Computed values

r²SCAN predicts that ZnSiO3 (I-4m2) has a shear modulus of 17 GPa and an E of 48 GPa.
G0W0@HSE06 with spin-orbit coupling predicts that ZrAsTe (Immm) (start: HSE06) has a classification margin from one-shot GW of 1.82 eV, an E_inv (G0W0, negative for inverted bands) of -1.83 eV and a lasting inversion energy from one-shot GW of -1.82 eV.
G0W0 with the Wannier-Mott model (from r2SCAN) predicts that LiMg₂AlTe₄ (I-42m) (remark: with the binding by the Wannier-Mott model) has a calculated optical energy gap from BSE on top of G0W0 of 3.97 eV and a lowest G₀W₀-BSE excitation energy at Q = 0 of 3.97 eV.
r²SCAN gives CuCdO₂ (I4₁/a) a volume of 11.5 Å³ per atom.
r²SCAN gives NaCuMn₂Se₃ (Cmcm) a magnetization allowing for noncollinear spins of 0.00 T and a net moment per magnetic atom from an unconstrained noncollinear calculation of 0.00 Bohr magnetons.
G0W0@r2SCAN gives ScAl(OH)2F4 (Imma) a lowest direct r2SCAN+G0W0 bandgap of 10.12 eV and an energy of the minimum direct gap above Eg in r²SCAN-based G₀W₀ of 0.00 eV.
r2SCAN+rVV10 predicts that KSnAs (P6₃mc) has a net spin moment of 0.00 μB/atom.
r²SCAN gives Na₂CaMoO₄ (Pmn2₁) a shear modulus of 29 GPa and an E of 77 GPa.
r²SCAN predicts that Gd2MoO5 (C2/m) has a ΔHf of -3.16 eV/atom.
r²SCAN predicts that GdLuY₂RuBr₅ (P1) (remark: the magnetic order is undecided) has a highest magnetic moment on any atom of 7.02 Bohr magnetons, a μ0M of 0.00 T and a lowest energy among non-FM spin configurations, referenced to FM of -4 meV per magnetic atom.
r2SCAN+rVV10 predicts that MoMn₃AlAs₄ (Pm) has a ΔHf of -0.29 eV/atom.
r²SCAN gives a (01-12)-oriented surface of AuNbN₂ (R-3m) a γ_surf of 0.62 J m-2.
r²SCAN predicts that stannite Cu₂CdSnSe₄ has a density of 5.71 g cm⁻³, an energy above the convex hull of competing phases of 7 meV per atom, an E_coh of 3.23 eV/atom and a Fermi-level density of states of 0.00 per eV per atom. In the lab, it shows a density of 5.77 g/cm³ (stannite, 298 K).
r²SCAN gives InGaSnO₅ (P2/m) a volume of 12.8 Å³ per atom.
r2SCAN+U predicts that K₃Li₂Ti₂F₁₁ (Pmma) has a density of 3.15 g cm⁻³ and an energy above the convex hull of competing phases of 46 meV per atom.
r²SCAN gives Cs₂CuF₆ (I4/mmm) a bulk modulus B of 19 GPa.